Simulation summary

* rearranged a-Si$_3$N$_4$ + F + NH system, recoil ejection of NH from the surface, 1.16 nm² cell, 0 K, one simulation of a 8.585 eV kick along the outward normal to the whole NH unit, which is anchored by 2 N-Si bonds and whose N sits 0.68 Å below the top atom: r²SCAN molecular dynamics (remark: a learned potential made the glass) highest force resisting detachment of NH from the surface 7.41 eV/Å, NH height relative to its initial position at maximum force 0.53 Å, angle of departure from the surface normal as the recoiling NH comes clear 59 deg, surface-parallel component of the NH translational energy at escape 0.39 eV, kinetic energy of NH in its center-of-mass frame as it clears the surface 0.16 eV, total kinetic energy of the slab atoms at the moment the NH comes clear 0.76 eV